We ran r²SCAN+rVV10//rev-vdW-DF2 on the reaction AlFI₂* → AlFI* + I* on Al-terminated D023-ZrAl₃(110) (remark: the same calculation in rev-vdW-DF2 missed its lab check) and found that its transition-state energy relative to the adsorbed reactant is 0.10 eV and its ETS relative to the gas-phase reactant is -2.68 eV. When Ta_{Hf}–Lu_{Hf} in monoclinic hafnium dioxide in No. 14 (charge -1, spin 1/2, about C1 symmetry, nucleus: Hf with 7 O at 2.06 to 2.25 Å, 3.43 Å from the atom with the most spin) is calculated with r²SCAN on HSE06 geometries, the net spin within the atom's Voronoi cell is 0.012 electrons. When one impact of a neutral 25 eV Ar atom on H-Si(111) with one Si-H bond on each topmost Si atom (normal incidence, b(H) = 1.72 Å and b(Si) = 1.72 Å, with H 1.5 Å above the top and Si at it, Ts = 0 K, depth counted from the highest atom of the host, positive below) is calculated with r²SCAN molecular dynamics (remark: one trajectory, not a mean), the instantaneous depth of the bombarding particle 39.7 fs into the trajectory is -0.04 Å, the instantaneous depth of the bombarding particle 47.6 fs into the trajectory is 0.55 Å, the instantaneous depth of the bombarding particle 75.4 fs into the trajectory is 2.40 Å, the instantaneous depth of the bombarding particle 205.8 fs into the trajectory is 3.72 Å, the instantaneous depth of the bombarding particle 369.1 fs into the trajectory is 4.41 Å and the instantaneous depth of the bombarding particle 532.1 fs into the trajectory is 4.10 Å. When a surface O atom (bonded to Ga, and to Si of the adsorbate; 0.4 Å above the adsorbate-free surface's top heavy atom) beside the adsorbed product of the step O-SiCl3* + H2O → O-SiCl2(OH)* + HCl (earlier: SiCl4 binds at O-H and loses Cl as HCl) on non-crystalline InGaZnO₄ carrying 6.9 OH per nm² of surface (areal coverage of 0.86 per square nanometer) is calculated with r²SCAN+rVV10 (remark: one small patch, and a learned potential made the glass; the surface is metastable, as it has a lower form; the product may have lower forms), the O–Ga bond length is 1.80 Å and the oxygen–silicon bond distance to the adsorbate is 1.59 Å. When the O-S pair (O off-centre on a vacant Ir site and S off-centre on a vacant Ir site) in Ir in Fm-3m (108-site supercell, 5.41 Å apart, on lattice sites 4.72 Å apart, sharing no host neighbours, O beside 3 Ir, S beside 4 Ir) is calculated with RPBE on rescaled r²SCAN geometries (remark: the same calculation in r2SCAN missed its lab check on indium's pairs in Cu and Ag; may include binding to the vacancies beside the guests), the binding energy of the complex (positive if association is favoured) is 0.031 eV. We ran PBEsol on r²SCAN geometries on La migration by the vacancy mechanism in HfB2 in P6/mmm (on Hf's site, paired with a vacancy of Hf) (remark: not checked against measurements; activation energies built on it missed their lab check) and found that its migration barrier within the (001) plane is 6.39 eV, its Em (3D), upper bound is 9.66 eV and its highest saddle-point energy for solute jumps, relative to the most stable solute–vacancy pair is 3.56 eV. When Si_{C}–Si_{C} in 4H-carborundum (4H polytype, charge state 0, point group Cs) is calculated with RPBE at r²SCAN's lattice, the interatomic distance d_Si–Si from the defect Si, averaged over 4 adjacent Si atoms is 2.155 Å. We ran PBEsol on HSE06 geometries on Zn_{Al}–Hf_{Al} in corundum (aluminium oxide) (charge +1, spin 1/2, about C1 symmetry, nucleus: Hf with 6 O at 1.99 to 2.09 Å, part of the defect, 3.98 Å from the atom with the most spin) (remark: HSE06, which gave the structure, may spread the hole too far) and found that its net spin within the atom's Voronoi cell is -0.001 electrons.